ωB97X-D3(BJ) run on the product complex of the gas-phase protolysis Rh(NH2)2F4 + NH3 → Rh(NH2)3F3 + HF, quartet finished: H–F distance (bond formed in the reaction) = 0.99 Å, Mayer bond index of the H-F bond that the reaction creates = 0.79
ωB97X-D3(BJ) run on product-complex minimum on the gas-phase potential energy surface for the protolysis ZrF4 + HBr → ZrBrF3 + HF, spin singlet finished: H–F distance (bond formed in the reaction) = 0.95 Å, Mayer bond index of the H-F bond that the reaction creates = 0.88